Computed values

- monoclinic hafnium(IV) oxide, pair made of a zirconium dopant on a hafnium site and an oxygen-site vacancy: HSE06 net spin moment (charge +2) 0 μB, net spin moment (charge +1) 1 μB, net spin moment (charge 0) 0 μB, net spin moment (charge -1) 1 μB
- diamond cubic Si in Fd-3m, In on Si's site next to interstitial Li: HSE06 net spin moment (charge 0) 0 μB